First-principles data

Q: What does N12 give for Be₂Si₂P₃Sb in C2, monoclinic (remark: doubtful)?
A: The mean electronic relative permittivity is 10.44 and the long-wavelength refractive index (mean over directions) is 3.231.